Calculated properties

Calculations on the band of the O-H stretch of hydrogen-bonded OH bonded to two Al and Hf (the lower in wavenumber of 2 such; one mode per cell) at the reacting site after the step O-HfCl3* + H2O → O-HfCl2(OH)* + HCl (earlier: HfCl4 binds at O-H and loses Cl as HCl) on OH-terminated α-Al2O3(0001) with 15.3 bridging OH nm⁻² (1.4 nm² surface cell) with PBEsol (remark: not checked against measurements; the product may have lower forms; rough, from few k-points) yield an infrared intensity (per cell, summed over both in-plane directions) of 1200 km/mol.